Calculated properties

PdAu2Ga3 in Pmc2_1 was studied in DFT (r2SCAN), where its n(Ga 4p) per atom summed over filled states equals 2.1 and its barycentre of the filled part of the Ga 4p band referenced to the Fermi energy equals -4.21 eV.
Within DFT (r2SCAN), SnBF4 in P2_1/c is found to have a n(Sn 5s) per atom summed over filled states of 1.7, a barycentre of the filled part of the Sn 5s band referenced to the Fermi energy of -6.13 eV, a n(Sn 5p) per atom summed over filled states of 1.5, a barycentre of the filled part of the Sn 5p band referenced to the Fermi energy of -2.94 eV, a n(B 2p) per atom summed over filled states of 0.8 and a barycentre of the filled part of the B 2p band referenced to the Fermi energy of -8.47 eV.